Computed values

At the r2SCAN ΔSCF on r2SCAN+rVV10 geometries level, a surface Ru atom (bonded to 9 Ru, and to C of the adsorbate; level with the adsorbate-free surface's top heavy atom) beside intact adsorbed CF3 on bare Ru(0001) slab (adsorbate coverage of 0.99 per nm²) (remark: its lab check passed, but had no case like this) shows a Ru 3d5/2 binding energy (referenced to the Fermi level, calibrated to one measured line) of 279.76 eV, a ΔBE(Ru 3d5/2) vs. the substrate peak of -0.24 eV, a Ru 3d5/2 XPS shift due to initial-state effects, measured from the substrate's own peak of -0.27 eV and a final-state contribution to the Ru 3d5/2 core-level shift relative to the substrate peak of 0.03 eV.

At the PBEsol ΔSCF on r2SCAN+rVV10 geometries level, a surface Ru atom (bonded to H, 6 Al and 4 Ru; level with the adsorbate-free surface's top heavy atom) beside intact adsorbed Ru(EtCp)2 on RuAl(110) (clean surface) (adsorbate coverage of 1.00 per nm²) (remark: its lab check passed, but had no case like this; partly dissociated, with a bond stretched by over 18%; its calibration, in a metal, may not carry over; at best metastable, as a reacted form is lower) shows a Ru 3d5/2 binding energy (referenced to the Fermi level, calibrated to one measured line) of 278.65 eV.

According to r2SCAN ΔSCF on r2SCAN+rVV10 geometries, a Ru atom (bonded to 4 O) of intact adsorbed RuO4 on TiN(111), with a full layer of O in the places of the next N, and H on one O in three (coverage 1.08 per nm²) (remark: its lab check passed, but had no case like this; an idealized termination; partly dissociated, with a bond stretched by over 18%; its calibration, in a metal, may not carry over; a bond of the surface opens; less sure for a transition metal in a compound) has a Ru 3d5/2 binding energy (referenced to the Fermi level, calibrated to one measured line) of 281.82 eV.